First-principles data

- initially bare Ru(0001), then modified (added O: 15.9 per nm²), recoil ejection of O from the surface, kick along the outward normal to the O atom, which has 3 O-Ru bonds to the surface and is outermost, 0.76 nm² cell at 0 K: r2SCAN molecular dynamics (remark: this method missed its lab check on differences between elements' cohesive energies) threshold recoil energy 4.76 eV, threshold recoil energy divided by the unrelaxed removal energy 1.04
- Si(110), with one H on each top Si atom, then modified (added H: 9.6 per nm²), recoil ejection of SiH3 from the surface, kick along the outward normal to the group SiH3 as a whole, which has 1 Si-Si bond to the surface and whose Si lies 2.44 Å below the highest atom, 1.25 nm² cell at 0 K: r2SCAN molecular dynamics (remark: this method missed its lab check on differences between elements' cohesive energies; it passes close to another atom; the threshold for a recoil of one of its atoms alone could be quite different) threshold recoil energy 8.07 eV, threshold recoil energy divided by the unrelaxed removal energy 2.54